First-principles data

hybrid DFT (HSE06) gives a Ge–La defect pair (Ge_Al–La_Al) in α-Al₂O₃ in R-3c, No. 167 (charge +2, spin 1/2, about C1 symmetry, nucleus: O with 4 Al at 1.86 to 1.98 Å, 2.57 Å from the atom with the most spin) an isotropic ¹⁷O hyperfine coupling a of -3.76 MHz, an axial ¹⁷O hyperfine coupling b (A∥ = a + 2b) of -5.19 MHz, a quadrupole coupling eQVzz/h of ¹⁷O of 2.14 MHz, a field-gradient asymmetry η of 0.56, a net spin on the atom (in its Voronoi cell) of 0.027 electrons and a net s spin on the atom (in its PAW sphere) of 0.001 electrons.
HSE06 ΔSCF predicts that a Ga atom (bonded to 1 O at 1.89 Å and 3 N at 1.94 to 1.96 Å; 2.6 Å from the defect's centre; 0.9 Å into the GaN from the interface at the Ga face (0001) of GaN) at interstitial H (charge -1; 2.7 Å into the GaN from the interface at the Ga face (0001) of GaN) in a stack of Al₂O₃ on (0001) GaN (remark: atoms' shifts narrowly missed their lab check; one small model of the interface; the glass has partly ordered) has a core-level Ga 2p binding-energy shift (relative to the same atom without the defect) of -0.40 eV.
harmonic transition-state theory on r²SCAN+rVV10//rev-vdW-DF2 gives the reaction Al(N(CH3)2)I* → AlI* + N(CH3)2* on Al/Cu-terminated η2-CuAl(001) (axes b < c < a) (remark: the same calculation in rev-vdW-DF2 missed its lab check on barriers; a lower path, on which other bonds change too, may exist) a log10 of the forward rate constant in s⁻¹ (200 °C) of -2.2, a log10 of the forward rate constant in s⁻¹ (300 °C) of 0.6, a log10 of the forward rate constant in s⁻¹ (400 °C) of 2.5 and a log10 of the backward rate constant in s⁻¹ (300 °C, per site at unit coverages) of 6.5.
ωB97M-V/SMD//B3LYP-D4 gives the fourth transition state in the aqueous cleavage of the Si-N bond of Si(OSiH3)(NH2)2-NHSiH3 (a cluster model of silicon oxynitride) by two HF (3 further explicit waters, etchant at 1 mol/L, its parts already together, associative path; at this point: 2 H transfers) a Si-N Wiberg bond order (bond to the leaving group) of 0.66, an intrinsic atomic orbital charge on the central Si of 1.79 e and an intrinsic atomic orbital charge on the leaving N of -1.19 e.
DFT (r2SCAN) predicts that a Si–vacancy defect pair (Si_B–Vac_B) in h-BN (at the measured lattice, charge 0, atom: N with 2 N at 1.40 to 1.46 Å and 1 Si at 1.85 Å, part of the defect) has a Bader charge of N (ground state) of -0.62 e and a change in the Bader charge of N (from the perfect crystal) of 1.60 e.
optB88-vdW//rev-vdW-DF2 gives the reaction Ru(CH3)Cp(CO)2* → Ru(CH3)Cp(CO)* + CO* on Ru(0001) precovered with 6.3 CH3 per nm² (surface cell area 1.59 nm²) (remark: the same calculation in rev-vdW-DF2 missed its lab check on clean surfaces' barriers; the layer rearranges into a higher form than its reference, and a lower one may exist; the search may have missed a lower arrangement of the layer) an activation barrier from the adsorbed reactant of 0.23 eV and an energy of the transition state less that on the clean surface, both relative to the gas of 1.43 eV.
DFT (r2SCAN) gives a near-interface Si dangling bond with three Si back-bonds at HfSiO₄/Si(001) (0.6 Å into the Si from interface 1, the upper (001) face of Si against HfSiO4, total charge +1, reaction: Si-H + H on an anion → bare Si + H2) (remark: one path at one site in one model; the H2 is bound to the site; the same calculation in HSE06 missed its lab check) an energy of the transition state relative to the neutral dangling bond alone, H2 in the gas and a hole at the valence edge of Si of 0.22 eV and an energy of the final state relative to the neutral dangling bond alone, H2 in the gas and a hole at the valence edge of Si of 0.14 eV.
r²SCAN on r²SCAN+rVV10 geometries predicts that a surface Cu atom (bonded to 8 Cu, and to In of the adsorbate; level with the adsorbate-free surface's top heavy atom; one of 2 alike) beside reacted InMe3 (split into CH3In (on Cu) and 2 × CH3 (on Cu)) on clean Cu(100) surface (coverage = 0.99/nm2) (remark: other products may be lower) has a Bader charge of Cu (ground state) of -0.09 e, a Bader charge of Cu (with the core hole, counting its charge) of 0.38 e and a range of the initial-state Cu 2p3/2 shifts over the like atoms (highest less lowest) of 0.13 eV.
DD-PBE0 on r²SCAN geometries gives Ir interstitial in a-Ta₃N₅ (q = +2 e, averaged over the simulation cells) (remark: not checked against measurements; a learned potential made the glass; a lower path may be missing; charge or spin leaves the guest in some cells) a barrier to migrate 10 Å from its lowest site of 2.54 eV.
r²SCAN ΔSCF on r²SCAN+rVV10 geometries predicts that a C atom (in C6H18HfN3; bonded to 3 H and N; one of 6 alike) of the adsorbed product of the step Hf(NMe2)4 → Hf(NMe2)3* + NMe2* on clean W(110) surface (coverage = 0.88/nm2) (remark: not checked against measurements; the product may have lower forms) has a core-level C 1s binding-energy shift (relative to C bonded to 3 H and N in gaseous Hf(NMe2)4, a mean over 8 such atoms, after adding the adsorbate-free surface's work function) of -0.48 eV, an initial-state part of the C 1s shift (relative to C bonded to 3 H and N in gaseous Hf(NMe2)4, a mean over 8 such atoms, after adding the adsorbate-free surface's work function) of 2.00 eV and a final-state (screening) part of the C 1s shift (relative to C bonded to 3 H and N in gaseous Hf(NMe2)4, a mean over 8 such atoms, after adding the adsorbate-free surface's work function) of -2.48 eV.
r²SCAN ΔSCF on r²SCAN+rVV10 geometries predicts that a Hf atom (in C4H13HfN2O; bonded to O and 2 N, and to 3 O of the surface) of the adsorbed product of the step O-Hf(NMe2)3* + H2O → O-Hf(NMe2)2(OH)* + HNMe2 (earlier: Hf(NMe2)4 binds at O-H and loses NMe2 as HNMe2) on hydroxylated (0001) slab of hexagonal La₂O₃ (OH coverage: 10.0 nm⁻²) (coverage = 0.83/nm2) (remark: not checked against measurements; one of several forms of this termination; the surface is metastable, as it has a lower form; the product may have lower forms; a little less sure, as it converged slowly; less sure for a transition metal in a compound) has a core-level Hf 4f7/2 binding-energy shift (relative to Hf bonded to 4 N in gaseous Hf(NMe2)4) of -1.32 eV and a final-state (screening) part of the Hf 4f7/2 shift (relative to Hf bonded to 4 N in gaseous Hf(NMe2)4) of -0.69 eV.
DFT (r2SCAN) predicts that an O atom (bonded to 2 Ga and 1 Zn; 3.75 Å from the defect) at an O vacancy holding one H (charge +1; as H on metal; the missing O was bonded to 1 In and 2 Ga; nearest metals Ga at 2.0 Å, In at 2.1 Å, Ga at 2.2 Å, Ga at 3.1 Å and In at 3.6 Å) in amorphous multicomponent oxide with In, Ga and Zn cations in a mole ratio of 1:4:1 (remark: not checked against measurements; a learned potential made the glass; without the cell's charged background, about 0.2 eV higher per unit of positive charge; with the core hole its sign may differ) has an initial-state O 1s binding-energy shift (relative to its element's mean in the defect-free film) of -0.13 eV and an initial-state O 1s binding-energy shift (relative to the same atom without the defect) of -0.17 eV.
G0W0@ωB97X-D3(BJ)//ωB97X-D3(BJ) predicts that gaseous SiI(NMe2)2 (name: bis(dimethylamido)iodosilicon) (remark: not checked against measurements) has a binding energy of occupied level 19 (counted from the highest, with levels of like energy grouped) of 20.5 eV, a binding energy of occupied level 20 (counted from the highest, with levels of like energy grouped) of 20.8 eV, a binding energy of occupied level 21 (counted from the highest, with levels of like energy grouped) of 20.9 eV, a binding energy of occupied level 22 (counted from the highest, with levels of like energy grouped) of 23.1 eV, a binding energy of occupied level 23 (counted from the highest, with levels of like energy grouped) of 27.8 eV and a binding energy of occupied level 24 (counted from the highest, with levels of like energy grouped) of 28.2 eV.
DFT (r2SCAN) gives the 11 non-hydroxyl O atoms (those within 4 Å of the defect) at interstitial H (charge +1; as a hydroxyl; nearest metals Zn at 2.4 Å, Zn at 2.4 Å, Zn at 2.5 Å, Zn at 2.7 Å and In at 2.7 Å) in amorphous In-Ga-Zn oxide (In:Ga:Zn = 1:1:4) (remark: not checked against measurements; a learned potential made the glass; without the cell's charged background, about 0.2 eV higher per unit of positive charge) a mean initial-state O 1s binding-energy shift (relative to the same atoms without the defect) of 0.14 eV.
DD-RSH-CAM predicts that interstitial Zn in ordered GeSe₀.₇₅S₀.₂₅ in P-1, No. 2 (alloy with ordered site occupancies) (remark: a lower state may be missing; this method missed its lab check) has a transition level above valence band (+2/0) of 0.78 eV and a transition level below conduction band (+2/0) of 0.64 eV.
DFT (r2SCAN) gives a Ga atom (bonded to 4 O; 3.17 Å from the defect) at an O vacancy with two H 2.2 and 4.7 Å away (charge +2; as one H on metal and a hydroxyl; the missing O was bonded to 2 In, 1 Ga and 1 Zn; the metals nearest to the vacant site are Zn at 2.0 Å, Ga at 2.1 Å, In at 2.5 Å, In at 2.9 Å and Ga at 3.2 Å) in amorphous multicomponent oxide with In, Ga and Zn cations in a mole ratio of 1:2:1 (remark: not checked against measurements; a learned potential made the glass; without the cell's charged background, about 0.2 eV higher per unit of positive charge; with the core hole its sign may differ) an initial-state Ga 1s binding-energy shift (relative to its element's mean in the defect-free film) of 0.20 eV and an initial-state Ga 1s binding-energy shift (relative to the same atom without the defect) of 0.18 eV.
rev-vdW-DF2 predicts that Mo(CH2CHCH2)Cp(CO)2 adsorbed on Mo(110) precovered with 11.4 O per nm² (surface cell area 1.75 nm²) (remark: the layer rearranges into a higher form than its reference, and a lower one may exist; the layer has a lower arrangement that the search missed) has a C-H bond length within the adsorbate of 1.15 Å and a longest C-O bond length within the adsorbate of 1.34 Å.
CCSD(T)//ωB97X-D3(BJ) predicts that the gas-phase reaction W(NH₂)₃Cl₃ + NH₃ → W(NH₂)₄Cl₂ + HCl (remark: the same calculation in ωB97M-V missed its lab check on transition metals' reaction enthalpies) has a reaction enthalpy at 298 K of 50.4 kJ/mol.
transition-state theory on r²SCAN+rVV10 gives the reaction Ge-Se + H2O → Ge-OH + H-Se of one molecule with one Ge-Se bond in amorphous GeSe2 (at one 2.4 Å bond picked for a low product, with the attacked Ge bonded to 4 Se, and the leaving Se to 1 Se and 1 Ge at an angle of 108° to the bond) (remark: not checked against measurements; a learned potential made the glass; a higher saddle may lie on the way; no tunnelling or back reaction) a log10 of the prefactor in s⁻¹ (including the zero-point term, 25 °C) of 12.5, a log10 of the rate constant in s⁻¹ (once the molecule is beside the bond, 400 °C) of 4.6, a log10 of the rate per bond in s⁻¹ (in equilibrium with the gas at 1 bar, 400 °C) of -1.3, a log10 of the prefactor in s⁻¹ (including the zero-point term, 400 °C) of 12.0, a log10 of the rate constant in s⁻¹ (once the molecule is beside the bond, 900 °C) of 7.6 and a log10 of the rate per bond in s⁻¹ (in equilibrium with the gas at 1 bar, 900 °C) of 1.4.
HISS gives Tc on Zr's site in monoclinic ZrO2 in P21/c (net spin 3 μB at charge 0 and 2 μB at charge -1) (remark: the host also self-traps holes; such values missed their lab check) a vertical emission energy if radiative (hole capture at charge -1) of 3.41 eV and a vertical photoionization energy (hole release from charge 0) of 5.27 eV.
PBE0-D3(BJ) on r²SCAN+rVV10 geometries gives the reaction Si-CH3 + H2S → Si-SH + CH4 of one molecule with one Si-CH3 bond in a-SiC:H with 42 at.% H (modeled as Si₄₀C₄₄H₆₀) (single typical site, bond length 1.86 Å, first shell of target Si: 4 C, of leaving C: 3 H and 1 Si, angles to the bond at C: 107°, 113°, 114°) (remark: the same calculation in r2SCAN+rVV10 missed its lab check on reaction energies; the glass is a bond-switching model) a reaction energy (from the free gas and the empty glass, with the by-product removed to the gas, negative if favourable) of -0.91 eV.
harmonic transition-state theory on RPBE//rev-vdW-DF2 gives the reaction CH3CH2I* → CH3CHI* + H* on Rh(111) precovered with 1.9 (Cp) per nm² (1.57 nm² cell) (remark: only an estimate, as no saddle converged; may be too fast, as any rise to the separated fragments isn't counted; a reactant or product has no intact minimum; further bonds break past the saddle; the reactant is unbound in this method, so this means little) a log10 of the forward rate constant in s⁻¹ (200 °C) of 6.9, a log10 of the forward rate constant in s⁻¹ (300 °C) of 7.9 and a log10 of the forward rate constant in s⁻¹ (400 °C) of 8.6.
optB88-vdW//rev-vdW-DF2 gives the reaction Sc(Me-amd)Cp2* → ScCp2* + Me-amd* on Al/Sc-terminated Al3Sc(111) precovered with 2.5 CH3CH(CH2)CH3 per nm² (2.03 nm² cell, Me-amd: N,N'-dimethylacetamidinate) (remark: the same calculation in rev-vdW-DF2 missed its lab check on clean surfaces' barriers; the barrier may be far too high, as the path may not begin at the reactant's lowest pose) an activation barrier from the adsorbed reactant of 2.47 eV and an energy of the transition state relative to the gas-phase reactant of 0.82 eV.
r²SCAN+rVV10 gives GaN(0001), with three F for every four top Ga atoms, after replacing 5.7 N per nm² by 3 F each (1.05 nm² cell) (remark: a rebuilt layer, which a real surface needn't reach; from a provisional projection; the polar slab has an unscreened field) a mean F-Ga ICOHP (added F bonded to 2 Ga, with at least one of those over 0.6 Å above it) of -4.53 eV and a mean F-Ga bond order ICOBI (added F bonded to 2 Ga, with at least one of those over 0.6 Å above it) of 0.39.
HSE06 on r²SCAN geometries gives the 108 O atoms in amorphous In-Ga oxide (In:Ga = 1:2) (defect-free, quenched sample 5) (remark: such values missed their lab check; a learned potential made the glass) a mean size of the quadrupole coupling C_Q of ¹⁷O (over all) of 4.57 MHz, a mean size of the quadrupole coupling C_Q of ¹⁷O (over the 82 bonded to 3 metals) of 5.10 MHz and a mean size of the quadrupole coupling C_Q of ¹⁷O (over the 25 bonded to 4 metals) of 2.76 MHz.
HSE06 on r²SCAN geometries gives an In atom (bonded to 6 O; to 7 O without the defect; 2.42 Å from the defect) at interstitial H (charge -1; as a hydroxyl; nearest metals Ga at 2.2 Å, Zn at 2.3 Å, In at 2.4 Å, In at 3.0 Å and In at 3.0 Å) in amorphous multicomponent oxide with In, Ga and Zn cations in a mole ratio of 2:1:1 (remark: such values missed their lab check, which had only other elements; a learned potential made the glass; it may ionize in a larger cell; metals trap two of the electrons, and in HSE06 such forms are almost never as stable as charge +1; the sign means little, as η is near 1) a quadrupole coupling C_Q of ¹¹⁵In of -168 MHz.
r²SCAN+rVV10 predicts that tetragonal P42/nmc HfO₂ with Y and V substituting 9.38% and 9.38% of the cations, respectively (stress-free, Hf₂₆Y₃V₃O₆₄ SQS supercell, one configuration) (remark: this method missed its lab check) has an energy relative to the polar Pca21 phase of -19.6 meV per formula unit.
r²SCAN+rVV10 predicts that atomic boron (one atom) on free-standing pristine ML 1H-WSe₂ (remark: r2SCAN+rVV10 missed the one such barrier measured; bonds of the sheet break open; the top is no saddle, but the path's highest minimum) has an energy relative to the free atom (at the transition state for passing through) of -2.05 eV.
RPBE//rev-vdW-DF2 predicts that the reaction CoH(PF₃)₄* → CoH(PF₃)₃* + PF₃* on the Co/Si termination of CoSi(100) precovered by Cl at 6.4 per nm² (surface cell area 1.56 nm²) has an energy of the transition state relative to the gas-phase reactant of 2.16 eV.
DFT (r2SCAN) predicts that He trapped at a vacancy of Si in Ni2Si in Pnma (He next to 10 Ni) has a vibrational energy ħω of He in the fixed host (lowest of three modes) of 51 meV, a vibrational energy ħω of He in the fixed host (middle of three modes) of 55 meV and a vibrational energy ħω of He in the fixed host (highest of three modes) of 57 meV.
B3LYP-D4/C-PCM predicts that the transition state in the aqueous oxidation of the Si-Ge bond of SiH-Ge at a corner of a ten-atom cage cut from silicon and capped with H, as on a (111) face, with Si elsewhere (a cluster model of SiGe) by peracetic acid (3 further explicit waters, etchant at 1 mol/L, one-step oxidation; at this point: Si-O forms, Ge-O forms, Si-Ge breaks, O-O breaks and H transfer) has a Si-Ge distance (bond to the leaving group) of 2.505 Å, a magnitude of the imaginary frequency of 499 cm-1, a Si-O distance (forming bond) of 1.825 Å and an angle between the forming bond and the bond to the leaving group of 73 degrees.
HSE06 on r²SCAN geometries gives interstitial hydrogen atom at a 90° Shockley partial dislocation in Si in Fd-3m, No. 227 (Burgers vector 1/6⟨112⟩, line along ⟨110⟩, glide plane (111), core structure: glide set, with the single-period reconstruction, one defect per 15.4 Å of line) (remark: not checked against measurements) a most stable charge state (at the core, Fermi level at mid-gap) of 0.00 e, a most stable charge state (in the bulk, Fermi level at mid-gap) of 1 e, a transition level above the bulk valence band (+1/0, at the core) of 0.39 eV, a transition level above the bulk valence band (0/-1, at the core) of 0.78 eV and a transition level above the bulk valence band (+1/-1, in the bulk) of 0.81 eV.